Calculated properties

Calculations on Ni<sub>5</sub>Pt (P-62m, No. 189) with r²SCAN yield an ω<sub>p</sub> of 5.61 eV, an RMS Fermi velocity of 3.14 ×10⁵ m/s, a figure of merit ρ<sub>0λ</sub> of 6.93 ×10⁻¹⁶ Ω m², a minimum plasma frequency of 5.42 eV, a largest principal value of ω<sub>p</sub> of 5.70 eV and a product of resistivity and electron mean free path along the most favourable axis of 6.22 ×10⁻¹⁶ Ω m².
Calculations on cubic Laves phase GdNi<sub>2</sub> with r²SCAN yield an ω<sub>p</sub> of 3.10 eV, an RMS Fermi velocity of 3.86 ×10⁵ m/s, a figure of merit ρ<sub>0λ</sub> of 20.5 ×10⁻¹⁶ Ω m² and a current spin polarization of 7 %.